| formula | theory | remark | result |
|---|---|---|---|
| a single Y adatom on monolayer WSe2 | transition-state theory on HSE06//r2SCAN+rVV10 | the same calculation in r2SCAN+rVV10 missed its lab check on barriers; the prefactor is assumed, and may be tenfold off | rate per path of hopping in the easiest direction (25 °C) 5800 s⁻¹; rate per path of hopping in the easiest direction (100 °C) 480000 s⁻¹; rate per path of hopping in the easiest direction (250 °C) 7.8e+07 s⁻¹; rate per path of hopping in the easiest direction (400 °C) 1.4e+09 s⁻¹ |
| a single Na adatom on Si(100)-(2×1), with one H on each dimer atom | transition-state theory on rev-vdW-DF2 with r2SCAN+rVV10's prefactor | the same calculation in r2SCAN+rVV10 missed its lab check on barriers | rate per path of hopping in the easiest direction (25 °C) 1.7e+10 s⁻¹; rate per path of hopping in the easiest direction (100 °C) 3.8e+10 s⁻¹ |
| Ag_1 on Ru(101̄0) | transition-state theory on r2SCAN+rVV10 with PBEsol's prefactor | this method missed its lab check on barriers; the slab's magnetism may be an artefact; only a scale, as the barrier is under 3 kT | rate per path of hopping in the easiest direction (400 °C) 3.3e+11 s⁻¹ |
| isolated Os adatom on TiN(111) with O adsorbed at full coverage on the would-be N sites of the next layer | transition-state theory on rev-vdW-DF2 with r2SCAN+rVV10's prefactor | the same calculation in r2SCAN+rVV10 missed its lab check on barriers; the adatom is metastable, as it's lower once it enters or rearranges the surface; an idealized termination | rate per path of hopping in the easiest direction (25 °C) 0.0023 s⁻¹; rate per path of hopping in the easiest direction (100 °C) 2.8 s⁻¹; rate per path of hopping in the easiest direction (250 °C) 9300 s⁻¹; rate per path of hopping in the easiest direction (400 °C) 840000 s⁻¹ |
| a single F adatom on Rh(110) | transition-state theory on PBEsol | the same calculation in r2SCAN+rVV10 missed its lab check on barriers | rate per path of hopping in the easiest direction (25 °C) 1.5e+10 s⁻¹; rate per path of hopping in the easiest direction (100 °C) 5.2e+10 s⁻¹; rate per path of hopping in the easiest direction (250 °C) 2.2e+11 s⁻¹ |
| isolated Co atom adsorbed on Mo(110) covered by two pseudomorphic W overlayers | transition-state theory on RPBE with r2SCAN+rVV10's prefactor | not checked against measurements; functionals disagree on its spin; the added element's arrangement is assumed | rate per path of hopping in the easiest direction (25 °C) 970 s⁻¹; rate per path of hopping in the easiest direction (100 °C) 77000 s⁻¹; rate per path of hopping in the easiest direction (250 °C) 1.1e+07 s⁻¹; rate per path of hopping in the easiest direction (400 °C) 1.8e+08 s⁻¹ |
| lone Nb adatom on an octahedrally coordinated (1T) HfS₂ monolayer | transition-state theory on r2SCAN+rVV10 | this method missed its lab check on barriers; may depend on the cell and k-mesh | rate per path of hopping in the easiest direction (25 °C) 6.8e-10 s⁻¹; rate per path of hopping in the easiest direction (100 °C) 1.7e-05 s⁻¹; rate per path of hopping in the easiest direction (250 °C) 1.9 s⁻¹; rate per path of hopping in the easiest direction (400 °C) 1100 s⁻¹ |
| lone Ta adatom on 3% biaxially compressed Pt(111) | transition-state theory on RPBE with r2SCAN+rVV10's prefactor | not checked against measurements | rate per path of hopping in the easiest direction (25 °C) 1.5e+11 s⁻¹ |
| a single V adatom on monolayer WS2 | transition-state theory on r2SCAN+rVV10 | this method missed its lab check on barriers | rate per path of hopping in the easiest direction (25 °C) 1400 s⁻¹; rate per path of hopping in the easiest direction (100 °C) 130000 s⁻¹; rate per path of hopping in the easiest direction (250 °C) 2.4e+07 s⁻¹; rate per path of hopping in the easiest direction (400 °C) 4.3e+08 s⁻¹ |
| S_1 on Au(100) | transition-state theory on RPBE with r2SCAN+rVV10's prefactor | the same calculation in r2SCAN+rVV10 missed its lab check on barriers | rate per path of hopping in the easiest direction (25 °C) 2.6e+06 s⁻¹; rate per path of hopping in the easiest direction (100 °C) 4e+07 s⁻¹; rate per path of hopping in the easiest direction (250 °C) 8.8e+08 s⁻¹; rate per path of hopping in the easiest direction (400 °C) 4.9e+09 s⁻¹ |
| single cobalt adatom on Cu(100) whose surface layer is a quarter Zn | transition-state theory on PBEsol with r2SCAN+rVV10's prefactor | not checked against measurements; the added element's arrangement is assumed | rate per path of hopping in the easiest direction (25 °C) 0.047 s⁻¹; rate per path of hopping in the easiest direction (100 °C) 29 s⁻¹; rate per path of hopping in the easiest direction (250 °C) 44000 s⁻¹; rate per path of hopping in the easiest direction (400 °C) 2.6e+06 s⁻¹ |
| Os_1 on Ti(0001) | transition-state theory on r2SCAN+rVV10 with PBEsol's prefactor | this method missed its lab check on barriers | rate per path of hopping in the easiest direction (25 °C) 1.8e+08 s⁻¹; rate per path of hopping in the easiest direction (100 °C) 1.1e+09 s⁻¹; rate per path of hopping in the easiest direction (250 °C) 9.5e+09 s⁻¹; rate per path of hopping in the easiest direction (400 °C) 3.1e+10 s⁻¹ |
| a single Pt adatom on Ir(111) under 3% of biaxial tension | transition-state theory on r2SCAN+rVV10 | not checked against measurements; the program warned about an electronic state | rate per path of hopping in the easiest direction (25 °C) 5.1e+06 s⁻¹; rate per path of hopping in the easiest direction (100 °C) 7e+07 s⁻¹; rate per path of hopping in the easiest direction (250 °C) 1.4e+09 s⁻¹; rate per path of hopping in the easiest direction (400 °C) 7.2e+09 s⁻¹ |
| isolated Pd adatom on clean anatase TiO₂(101) | transition-state theory on HSE06//r2SCAN+rVV10 with r2SCAN+rVV10's prefactor | the same calculation in r2SCAN+rVV10 missed its lab check on barriers; only a scale, as the barrier is under 3 kT | rate per path of hopping in the easiest direction (25 °C) 3.9e+12 s⁻¹; rate per path of hopping in the easiest direction (100 °C) 4.5e+12 s⁻¹; rate per path of hopping in the easiest direction (250 °C) 5.3e+12 s⁻¹; rate per path of hopping in the easiest direction (400 °C) 5.8e+12 s⁻¹ |
| a single Al adatom on Al(111) with Au in a quarter of its top layer | transition-state theory on PBEsol with r2SCAN+rVV10's prefactor | not checked against measurements; the added element's arrangement is assumed | rate per path of hopping in the easiest direction (25 °C) 1.8e+07 s⁻¹; rate per path of hopping in the easiest direction (100 °C) 2.2e+08 s⁻¹; rate per path of hopping in the easiest direction (250 °C) 3.9e+09 s⁻¹; rate per path of hopping in the easiest direction (400 °C) 1.9e+10 s⁻¹ |
| lone Ga adatom on an octahedrally coordinated (1T) ZrS₂ monolayer | transition-state theory on PBEsol with r2SCAN+rVV10's prefactor | the same calculation in r2SCAN+rVV10 missed its lab check on barriers | rate per path of hopping in the easiest direction (25 °C) 9.6e+08 s⁻¹; rate per path of hopping in the easiest direction (100 °C) 4.3e+09 s⁻¹; rate per path of hopping in the easiest direction (250 °C) 2.4e+10 s⁻¹; rate per path of hopping in the easiest direction (400 °C) 6.3e+10 s⁻¹ |
| Bi_1 on Mg(0001) | transition-state theory on r2SCAN+rVV10 | this method missed its lab check on barriers; only a scale, as the barrier is under 3 kT | rate per path of hopping in the easiest direction (100 °C) 7.9e+10 s⁻¹; rate per path of hopping in the easiest direction (250 °C) 1.7e+11 s⁻¹; rate per path of hopping in the easiest direction (400 °C) 2.7e+11 s⁻¹ |
| single adsorbed Sn atom on θ-TaN(0001) bearing a full NH layer at the next N positions | transition-state theory on RPBE with rev-vdW-DF2's prefactor | the same calculation in r2SCAN+rVV10 missed its lab check on barriers; an idealized termination | rate per path of hopping in the easiest direction (25 °C) 1.2e+06 s⁻¹; rate per path of hopping in the easiest direction (100 °C) 2.5e+07 s⁻¹; rate per path of hopping in the easiest direction (250 °C) 7.5e+08 s⁻¹; rate per path of hopping in the easiest direction (400 °C) 5e+09 s⁻¹ |
| lone H adatom on an octahedrally coordinated (1T) PtSe₂ monolayer | transition-state theory on rev-vdW-DF2 | the same calculation in r2SCAN+rVV10 missed its lab check on barriers; the prefactor is assumed, and may be tenfold off | rate per path of hopping in the easiest direction (25 °C) 13000 s⁻¹; rate per path of hopping in the easiest direction (100 °C) 890000 s⁻¹; rate per path of hopping in the easiest direction (250 °C) 1.2e+08 s⁻¹; rate per path of hopping in the easiest direction (400 °C) 2e+09 s⁻¹ |
| single adsorbed gold atom on (110)-oriented tungsten strained 1.5% in biaxial tension | transition-state theory on PBEsol with r2SCAN+rVV10's prefactor | not checked against measurements | rate per path of hopping in the easiest direction (25 °C) 3.4e+07 s⁻¹; rate per path of hopping in the easiest direction (100 °C) 2.7e+08 s⁻¹; rate per path of hopping in the easiest direction (250 °C) 2.8e+09 s⁻¹; rate per path of hopping in the easiest direction (400 °C) 1e+10 s⁻¹ |
| individual H atom on an uncovered TaC(100) substrate | transition-state theory on RPBE with r2SCAN+rVV10's prefactor | the same calculation in r2SCAN+rVV10 missed its lab check on barriers | rate per path of hopping in the easiest direction (25 °C) 7.3 s⁻¹; rate per path of hopping in the easiest direction (100 °C) 2100 s⁻¹; rate per path of hopping in the easiest direction (250 °C) 1.3e+06 s⁻¹; rate per path of hopping in the easiest direction (400 °C) 4.7e+07 s⁻¹ |
| lone H adatom on an octahedrally coordinated (1T) HfSe₂ monolayer | transition-state theory on PBEsol with r2SCAN+rVV10's prefactor | the same calculation in r2SCAN+rVV10 missed its lab check on barriers | rate per path of hopping in the easiest direction (25 °C) 2.1e+11 s⁻¹; rate per path of hopping in the easiest direction (100 °C) 4.4e+11 s⁻¹; rate per path of hopping in the easiest direction (250 °C) 1.1e+12 s⁻¹ |
| single gold atom supported on bare m-ZrO₂(1̄11) | transition-state theory on r2SCAN+rVV10 | this method missed its lab check on barriers | rate per path of hopping in the easiest direction (25 °C) 550000 s⁻¹; rate per path of hopping in the easiest direction (100 °C) 1.1e+07 s⁻¹; rate per path of hopping in the easiest direction (250 °C) 3.6e+08 s⁻¹; rate per path of hopping in the easiest direction (400 °C) 2.4e+09 s⁻¹ |
| Ge_1 on Re(0001) | transition-state theory on PBEsol with r2SCAN+rVV10's prefactor | the same calculation in r2SCAN+rVV10 missed its lab check on barriers | rate per path of hopping in the easiest direction (25 °C) 3.3e+09 s⁻¹; rate per path of hopping in the easiest direction (100 °C) 1.2e+10 s⁻¹; rate per path of hopping in the easiest direction (250 °C) 5.5e+10 s⁻¹ |
| individual Si atom on an uncovered GaAs(110) substrate | transition-state theory on HSE06//r2SCAN+rVV10 with r2SCAN+rVV10's prefactor | the same calculation in r2SCAN+rVV10 missed its lab check on barriers; the adatom is metastable, as it's lower once it enters or rearranges the surface | rate per path of hopping in the easiest direction (25 °C) 9700 s⁻¹; rate per path of hopping in the easiest direction (100 °C) 530000 s⁻¹; rate per path of hopping in the easiest direction (250 °C) 5e+07 s⁻¹; rate per path of hopping in the easiest direction (400 °C) 6.2e+08 s⁻¹ |
| O_1 on Hf(0001) | transition-state theory on r2SCAN+rVV10 with PBEsol's prefactor | this method missed its lab check on barriers; the slab's magnetism may be an artefact | rate per path of hopping in the easiest direction (25 °C) 0.0022 s⁻¹; rate per path of hopping in the easiest direction (100 °C) 2.9 s⁻¹; rate per path of hopping in the easiest direction (250 °C) 11000 s⁻¹; rate per path of hopping in the easiest direction (400 °C) 1.1e+06 s⁻¹ |
| lone Rh adatom on an octahedrally coordinated (1T) PtS₂ monolayer | transition-state theory on r2SCAN+rVV10 | this method missed its lab check on barriers; the search for paths was incomplete; a saddle lies slightly off the traced path | rate per path of hopping in the easiest direction (25 °C) 9.4e+06 s⁻¹; rate per path of hopping in the easiest direction (100 °C) 1.3e+08 s⁻¹; rate per path of hopping in the easiest direction (250 °C) 2.7e+09 s⁻¹; rate per path of hopping in the easiest direction (400 °C) 1.5e+10 s⁻¹ |